BiNiLi$_4$O$_6$ (space group #15)
functional: PBE+U
a-axis lattice constant: 5.284 angstrom
b-axis length: 9.131 angstrom
c lattice constant: 10.08 angstrom
conventional unit cell angle β: 101.3 deg